DFT results

r2SCAN predicts that orthorhombic perovskite scandium aluminate has a r2SCAN-BTE κ_l ∥ a at 300 K of 11.62 W/m·K, a lattice thermal conductivity along the b axis at 300 K (BTE, r2SCAN) of 10.78 W/m·K, a lattice thermal conductivity κ_L in the c direction at 300 K from the phonon BTE with the r2SCAN functional of 12.61 W/m·K, a MFP below which phonons contribute 50% of κ_lat at 300 K (r²SCAN, BTE) of 39.5 nm, a κ_L (avg., isotopically pure, 300 K, r2SCAN-BTE) of 11.70 W/m·K and a four-phonon contribution to the total scattering rate of heat-carrying phonons at 300 K (BTE, r2SCAN) of 7.1 %.
r2SCAN, with independent particles predicts that Sr3AlO [Pm-3m, no. 221] has an extinction coefficient k of the film at 248 nm of 1.32 and a film RI at 248 nm of 1.29.
r2SCAN+rVV10 gives CuCd2InS4 [I-42m, no. 121] a bulk elastic modulus of 69 GPa.
r2SCAN predicts that Sc2In2Se [R-3m] has a calculated VBM–CBM gap of 0.00 eV.